First-principles data

Q: What does r2SCAN+rVV10 give for tetragonal La4ScTe5 (lanthanum scandium telluride) (space group I4/mmm)?
A: The plasma frequency is 3.78 eV, the square root of the mean-square Fermi velocity is 4.86 ×10⁵ m/s, the product of resistivity and mean free path is 17.8 ×10⁻¹⁶ Ω m², the smallest intraband plasma frequency is 3.07 eV, the largest principal plasma frequency is 4.09 eV and the ρλ product along the best axis is 15.5 ×10⁻¹⁶ Ω m².

Task: estimate the r2SCAN result for Pd8AsTe2 (space group C2/m).
Answer: plasma frequency 3.72 eV, square root of the mean-square Fermi velocity 5.00 ×10⁵ m/s, product of resistivity and mean free path 18.9 ×10⁻¹⁶ Ω m², smallest intraband plasma frequency 2.59 eV, largest principal plasma frequency 4.31 eV and ρλ product along the best axis 14.7 ×10⁻¹⁶ Ω m²